Calculations on FrCrSe₂ (R3̄m) with hybrid DFT (HSE06) yield a hole mass (harmonic mean over directions) of 0.492 m_e and a largest spin moment on one atom of 3.258 μB.
Calculations on Hf₂N₂Se (Immm) with DFT-LDA yield a hole mass (harmonic mean over directions) of 0.277 m_e.
With hybrid DFT (HSE06), we obtain for spinel Sn3N4 (Fd-3m) (remark: doubtful) a hole mass (harmonic mean over directions) of 1.144 m_e.
With DFT (PBEsol), we obtain for K₂LaBiSe₄ (P2/m) (remark: doubtful) a hole mass (harmonic mean over directions) of 0.853 m_e.
With DFT-LDA, we obtain for Pb₃ZnSTe₂Se (Pm) a hole mass (harmonic mean over directions) of 0.133 m_e and an energy of mixing from Pb3ZnSTe3 and Pb3ZnSSe3 in the Amm2 structure of 11.95 meV/atom.
Calculations on a two-dimensional (2D) nanosheet of InGa₅Se₂S₄ (Cm) (1L nanosheet) with rVV10 (remark: doubtful) yield a hole mass (harmonic mean over directions) of 2.580 m_e.
Calculations on CsLiCdTe₂ (I4̄m2) with DFT (PBEsol) yield a hole mass (harmonic mean over directions) of 0.421 m_e, a shear modulus (Hill average) of 12.44 GPa, a Young's modulus (Hill average) of 31.00 GPa, an elastic constant C11 of 45.21 GPa, an elastic constant C12 of 8.12 GPa and an elastic constant C13 of 12.31 GPa.
With DFT (r2SCAN), we obtain for Ag4In4Se5S3 (P1) a hole mass (harmonic mean over directions) of 0.282 m_e and an energy of mixing from AgInS2 and AgInSe2 in the Pna21 structure of 1.731 meV/atom.
With r2SCAN+D3(BJ), we obtain for HfZrH4S4 (C2/m) (remark: doubtful) a hole mass (harmonic mean over directions) of 0.412 m_e.
With DFT-LDA, we obtain for silver lanthanum tungstate (I4̄) (remark: doubtful) a hole mass (harmonic mean over directions) of 6.022 m_e.
With DFT (r2SCAN), we obtain for Ti4FeRu3Al8 (P-43m) a hole mass (harmonic mean over directions) of 0.782 m_e and an energy of mixing from TiRuAl2 and TiFeAl2 in the F-43m structure of 1.972 meV/atom.
With rSCAN, we obtain for ordered Ba₀.₅Sr₀.₅HBr₂ (Pm) a hole mass (harmonic mean over directions) of 3.211 m_e.
Calculations on Na3Li2RuO4 (C2) with DFT (PBEsol) (remark: doubtful) yield a hole mass (harmonic mean over directions) of 2.442 m_e.
Calculations on a two-dimensional (2D) nanosheet of ordered WS₁.₅Te₀.₅ (P2/m) (N = 2 layers) with r2SCAN+D3(BJ) yield a hole mass (harmonic mean over directions) of 1.808 m_e.
With DFT (r2SCAN), we obtain for LiCu₂SbS₄ (Pc) a hole mass (harmonic mean over directions) of 0.323 m_e.
With hybrid DFT (HSE06), we obtain for ScSbO₃ (R3m) a hole mass (harmonic mean over directions) of 1.786 m_e.
With mBEEF, we obtain for Pb2CdSe3 (P-3m1) a hole mass (harmonic mean over directions) of 0.380 m_e.
With rev-vdW-DF2, we obtain for Bi₃GaS₃Te₂Se (Pm) (remark: doubtful) a hole mass (harmonic mean over directions) of 0.823 m_e.
Calculations on GeBiSbTe₄ (C2/m) with DFT-LDA yield a hole mass (harmonic mean over directions) of 0.110 m_e.
Calculations on ordered InAl₀.₅Ga₀.₅Se₃ (P1) with DFT (r2SCAN) yield a hole mass (harmonic mean over directions) of 0.454 m_e, a shear modulus (Hill average) of 17.25 GPa, a Young's modulus (Hill average) of 43.39 GPa, an energy of mixing from InGaSe3 and InAlSe3 in the Cc structure of 0.443 meV/atom, a Poisson's ratio (Hill average) of 0.258 and a longitudinal speed of sound in a polycrystal of 3.308 km/s.
Calculations on hexagonal strontium nickelate with TASK yield a hole mass (harmonic mean over directions) of 3.641 m_e.
Calculations on Cd4HgSeTe4 (P1) with DFT (PBEsol) (remark: doubtful: the gap is so narrow that the bands may be inverted) yield a hole mass (harmonic mean over directions) of 0.075 m_e.
Calculations on Tl₄ZrTe₄ (C2/m) with DFT (r2SCAN) (remark: doubtful) yield a hole mass (harmonic mean over directions) of 0.486 m_e.
With rVV10, we obtain for a two-dimensional (2D) nanosheet of PbGe₂Br₆ (C2/m) (N = 3 layers) (remark: doubtful) a hole mass (harmonic mean over directions) of 1.192 m_e.
With DFT (PBEsol), we obtain for NaAgGa2Te4 (I-4) a hole mass (harmonic mean over directions) of 0.221 m_e, a shear modulus (Hill average) of 8.03 GPa, a Young's modulus (Hill average) of 22.47 GPa, a highest zone-centre vibration of the computed cell of 207.8 cm⁻¹, a Poisson's ratio (Hill average) of 0.400 and a longitudinal speed of sound in a polycrystal of 3.061 km/s.
Calculations on wurtzite AlAs (P63mc) with DFT (PBEsol) yield a hole mass (harmonic mean over directions) of 0.290 m_e and a median energy of the optical transitions of 4.201 eV.
With DFT (r2SCAN), we obtain for Mg₄CdGeS₄Te₂ (Cm) a hole mass (harmonic mean over directions) of 0.341 m_e and an energy of mixing from Mg2CdS2Te and Mg2GeS2Te in the P3m1 structure of -8.224 meV/atom.
With DFT-LDA, we obtain for ordered MgSn₀.₅Si₀.₅As₂ (I4̄) a hole mass (harmonic mean over directions) of 0.246 m_e.
Calculations on LiScPdSn (F-43m) with MGGAC yield a hole mass (harmonic mean over directions) of 0.302 m_e.
With hybrid DFT (HSE06), we obtain for K₄AgAuBr₁₀ (P4mm) a hole mass (harmonic mean over directions) of 0.357 m_e and an energy of mixing from K2AgBr5 and K2AuBr5 in the I4mm structure of -1.144 meV/atom.
With rVV10, we obtain for a two-dimensional (2D) nanosheet of InSb₃S₆ (Cmc2₁) (1L nanosheet) (remark: doubtful: two programs disagree under rVV10) a hole mass (harmonic mean over directions) of 1.511 m_e.
Calculations on CaPb₄TeSe₄ (I4/m) with DFT (PBEsol) (remark: doubtful) yield a hole mass (harmonic mean over directions) of 0.234 m_e.